First-principles data

* silicon adatom on silicon-precovered rhodium (211) (4.5 × 10¹⁴ preadsorbed atoms/cm²), supercell area of 1.78 nm²: optB88-vdW//rev-vdW-DF2 (remark: the same calculation in rev-vdW-DF2 missed its lab check on clean surfaces) reaction energy of formation from gaseous SiH4 and gaseous H2 -1.46 eV